| compound | space group | system | functional | substitution energy [eV] |
|---|---|---|---|---|
| Ta-Ir-Al compound TaIr₅Al₄ | P4/mmm | substitutional titanium on the tantalum site (Ti_Ta), on 1 of 4 sublattice sites | SevenNet-l3i5 (machine-learned potential) | -0.60 |
| indium gallium antimonide (InGaSb₂) | C222 | substitutional cadmium on the indium site (Cd_In), on 1 of 8 sublattice sites | GGA-PBEsol | 0.08 |
| NbCuIn2 | P4/mmm | Ti substituting for Nb, 1 in 8 | HSE | -0.42 |
| 2H-silver aluminate | - | substitutional gold on the aluminum site (Au_Al), on 1 of 8 sublattice sites | GGA-PBEsol | 9.57 |
| stibnite antimony trisulfide | - | substitutional indium on the antimony site (In_Sb) (5-fold site), on 1 of 16 sublattice sites | PET-OMat-S+D3(BJ) (machine-learned potential) | -0.19 |
| Ir2Si | Pnma | Sb substituting for Si, 1 in 8 | GGA-PBEsol | 2.72 |
| Ba-Sr-Ca compound Ba₅Sr₄Ca₄ | P-1 | substitutional magnesium on the strontium site (Mg_Sr), on 1 of 8 sublattice sites | BEEF-vdW | 0.15 |
| alpha-iron disilicide | - | substitutional germanium on the silicon site (Ge_Si), on 1 of 16 sublattice sites | HSE | 0.74 |
| Rh-Cu compound RhCu₂ | P-3m1 | substitutional cobalt on the rhodium site (Co_Rh), on 1 of 9 sublattice sites | r2SCAN+rVV10 | -0.01 |
| CaTiO₃ (calcium titanate) | Imma | substitutional phosphorus on the oxygen site (P_O) (4-fold site), on 1 of 24 sublattice sites | SevenNet-0 (machine-learned potential) | 6.86 |
| francium scandium thallium bromide (Fr₂ScTlBr₆) | Fm-3m | substitutional iodine on the bromine site (I_Br), on 1 of 24 sublattice sites | PET-MAD-S 1.6 (machine-learned potential) | 0.65 |
| Au-Cu-Zn compound AuCuZn₂ | Pmmn | substitutional cobalt on the copper site (Co_Cu), on 1 of 8 sublattice sites | r²SCAN | 0.35 |